Computed values

Zr(NEtMe)4 adsorbed on bare bixbyite Y2O3(111) (adsorbed as the whole molecule, 0.52 per square nanometre) was studied in r²SCAN+rVV10, where its minimum N-Y distance between adsorbate N and surface Y equals 2.54 angstrom, its minimum Zr-O distance between adsorbate Zr and surface O equals 2.16 angstrom, its largest change in Zr-N bond length on adsorption equals 0.197 angstrom, its largest change in C-N bond length on adsorption equals 0.023 angstrom and its largest change in C-H bond length on adsorption equals 0.017 angstrom.